Calculated properties

| formula | space group | functional | result |
|---|---|---|---|
| Sr2BiRuO6 | P21/c | r²SCAN | stiffness coefficient c<sub>44</sub> 59.5 GPa; stiffness coefficient c<sub>55</sub> 47.6 GPa; stiffness coefficient c<sub>66</sub> 74.0 GPa; stiffness coefficient c<sub>15</sub> -2.0 GPa; stiffness coefficient c<sub>25</sub> 9.9 GPa; stiffness coefficient c<sub>35</sub> -9.5 GPa |
| Cs<sub>2</sub>KVF<sub>6</sub> | R-3m | r2SCAN+U | stiffness coefficient c<sub>11</sub> 65.0 GPa; stiffness coefficient c<sub>12</sub> 25.7 GPa; stiffness coefficient c<sub>13</sub> 29.5 GPa; stiffness coefficient c<sub>33</sub> 60.8 GPa; stiffness coefficient c<sub>44</sub> 22.3 GPa; stiffness coefficient c<sub>14</sub> -5.4 GPa |
| Ca<sub>4</sub>MgS<sub>5</sub> | Immm | r²SCAN | stiffness coefficient c<sub>11</sub> 123 GPa; stiffness coefficient c<sub>12</sub> 27.0 GPa; stiffness coefficient c<sub>13</sub> 43.4 GPa; stiffness coefficient c<sub>22</sub> 135 GPa; stiffness coefficient c<sub>23</sub> 27.0 GPa; stiffness coefficient c<sub>33</sub> 123 GPa |
| Ca2Sb2O6(O2) | P-1 | r²SCAN | stiffness coefficient c<sub>11</sub> 193 GPa; stiffness coefficient c<sub>12</sub> 64.6 GPa; stiffness coefficient c<sub>13</sub> 80.9 GPa; stiffness coefficient c<sub>22</sub> 146 GPa; stiffness coefficient c<sub>23</sub> 62.4 GPa; stiffness coefficient c<sub>33</sub> 205 GPa |
| ZrTeO<sub>5</sub> | C2/c | r²SCAN | stiffness coefficient c<sub>44</sub> 96.4 GPa; stiffness coefficient c<sub>55</sub> 177 GPa; stiffness coefficient c<sub>66</sub> 63.0 GPa; stiffness coefficient c<sub>15</sub> 160 GPa; stiffness coefficient c<sub>25</sub> -52.4 GPa; stiffness coefficient c<sub>35</sub> -29.5 GPa |
| Zr<sub>6</sub>PtO | P-1 | r²SCAN | stiffness coefficient c<sub>11</sub> 206 GPa; stiffness coefficient c<sub>12</sub> 64.3 GPa; stiffness coefficient c<sub>13</sub> 72.6 GPa; stiffness coefficient c<sub>22</sub> 197 GPa; stiffness coefficient c<sub>23</sub> 76.4 GPa; stiffness coefficient c<sub>33</sub> 209 GPa |
| Y<sub>6</sub>In<sub>2</sub>BO | Fm-3m | r²SCAN | stiffness coefficient c<sub>11</sub> 155 GPa; stiffness coefficient c<sub>12</sub> 37.1 GPa; stiffness coefficient c<sub>44</sub> 57.9 GPa |
| NaSi3BO8 | P-1 | r²SCAN | stiffness coefficient c<sub>44</sub> 60.1 GPa; stiffness coefficient c<sub>55</sub> 40.4 GPa; stiffness coefficient c<sub>66</sub> 39.5 GPa; stiffness coefficient c<sub>14</sub> 0.5 GPa; stiffness coefficient c<sub>15</sub> 14.8 GPa; stiffness coefficient c<sub>16</sub> 8.0 GPa |